Calculated properties

crystal	symmetry	case	theory	result
AgZnBr3	C2/m	-	r2SCAN + spin-orbit coupling	hole-band spin splitting 0.00 meV; spin-splitting parameter α of the valence band 0.00 eV Å; SOC-induced conduction-band spin splitting 0.00 meV; k-linear conduction-band spin-splitting coefficient 0.00 eV Å
K4NiO4	P42/nmc	-	r2SCAN+U	formation energy relative to the convex hull 67 meV per atom; density ρ 2.92 g/cm^3
O7RuSm3	No. 38	99Ru Mössbauer spectrum	r²SCAN	Ru isomer shift relative to Ru metal 0.05 mm/s; Ru quadrupole coupling constant 0.58 mm/s; Vzz at the Ru nucleus 7.47 ×10²¹ V/m²; asymmetry parameter of the electric field gradient at Ru 0.02
C5H5NICl (pyridine iodine monochloride)	No. 2	-	r2SCAN+rVV10	computed Eg 1.8 eV